Calculations on Pd2CuAgSn8 in I4/mmm with OFR2 (remark: doubtful: it includes the strain energy of another functional's geometry) yield a mixing energy relative to PdAgSn4 and PdCuSn4 in the P4/mmm structure of 0.381 meV/atom.